First-principles data

With DFT-LDA, we obtain for a neutral S vacancy in PdSnS [P2₁3] (24-atom cell, from the pure elements) (remark: doubtful: it includes the strain energy of another functional's geometry) a formation energy E_f of 2.62 eV.

Calculations on a neutral W vacancy in W₂Mo₁₃ [P1̄] (30-atom cell, Mo-rich) with PET-OMAD-S (machine-learned potential) yield a formation energy E_f of 3.08 eV.

Calculations on a neutral Se-on-Pt antisite defect (6-fold site) in Pt₂AgSe₃ [P3̄m1] (36-atom cell, from the pure elements) with PET-OMat-S (machine-learned potential) yield a formation energy E_f of 1.07 eV.

With N12, we obtain for a neutral Cu interstitial in ZrVO4 [P2/c] (24-atom cell, from the pure elements) (remark: doubtful: it includes the strain energy of another functional's geometry) a formation energy E_f of 2.88 eV.